* 4H-SiC (P63mc), interstitial Si, 4H polytype, charge -1, spin 1/2, about C1 symmetry, nucleus: C with 4 Si at 1.87 to 1.92 Å, 2.66 Å from the atom with the most spin: HSE06 (remark: this charge is never the stable one) smallest-magnitude principal value of the ¹³C hyperfine tensor 25.9 MHz, intermediate-magnitude principal value of the ¹³C hyperfine tensor 26.4 MHz, ¹³C hyperfine tensor eigenvalue with the largest absolute value 36.7 MHz, core spin-polarisation contribution to the ¹³C Fermi contact term -2.68 MHz